Calculations on the model's 2 W atoms bonded to seven W, two O and one Hf in the electrode in a stack of monoclinic HfO2(010) between W(110) electrodes with PBEsol on r2SCAN geometries (remark: atoms' shifts narrowly missed their lab check; one small model of the interface) yield a mean initial-state W 4f binding-energy shift (relative to the mean line inside the electrode) of 0.57 eV, a lowest initial-state W 4f binding-energy shift (relative to the mean line inside the electrode) of 0.48 eV and a highest initial-state W 4f binding-energy shift (relative to the mean line inside the electrode) of 0.66 eV. With PBEsol on r2SCAN geometries, we obtain for the model's 2 W atoms bonded to nine W, one O and one Si in the electrode in a stack of amorphous SiO2 film with W(110) top and bottom electrodes and 1.8 × 10¹⁴ cm⁻² of extra oxygen (remark: atoms' shifts narrowly missed their lab check; one small model of the interface; the stack has a lower, rebuilt form) a mean initial-state W 4f binding-energy shift (relative to the mean line inside the electrode) of 0.13 eV, a lowest initial-state W 4f binding-energy shift (relative to the mean line inside the electrode) of 0.13 eV and a highest initial-state W 4f binding-energy shift (relative to the mean line inside the electrode) of 0.14 eV.